{"formula": "W(110)/P21/c-Hf0.5Zr0.5O2(001)/W(110) heterostructure in short circuit", "case": "8 cation planes thick, ordered alloy, clamped to the polar phase's lattice, twofold axis a along the polar phase's long axis, bcc W strained to fit the film, abrupt single-domain model, at the wider of its two interfaces", "xc": "r2SCAN+rVV10", "remark": "not checked against measurements; the film reconstructed here", "areal density of contacts from the film's O to the electrode's W [per nm²]": 12.6, "shortest length of contacts from the film's O to the electrode's W [Å]": 2.02, "mean length of contacts from the film's O to the electrode's W [Å]": 2.20, "areal density of contacts from the film's Hf to the electrode's W [per nm²]": 13.9, "shortest length of contacts from the film's Hf to the electrode's W [Å]": 2.81, "mean length of contacts from the film's Hf to the electrode's W [Å]": 3.34}